clean (001)-oriented monoclinic HfO₂ surface, surface O atom (bonded to 2 Hf, and to Si of the adsorbate; 0.3 Å above the adsorbate-free surface's top heavy atom) beside reacted SiCl4 (split into Cl3Si (on Hf and O) and Cl (on Hf)), surface coverage 0.95 nm⁻² / r2SCAN ΔSCF on r2SCAN+rVV10 geometries (remark: its lab check passed, but had no case like this; the surface is metastable, as it has a lower form; includes a rearrangement of the slab; other products may be lower) / core-level O 1s binding energy (from the vacuum level of the adsorbate-free surface, calibrated to one measured line): 537.35 eV / core-level O 1s binding-energy shift (relative to the substrate's own line): 1.31 eV / initial-state part of the O 1s shift (relative to the substrate's own line): 0.64 eV / final-state (screening) part of the O 1s shift (relative to the substrate's own line): 0.67 eV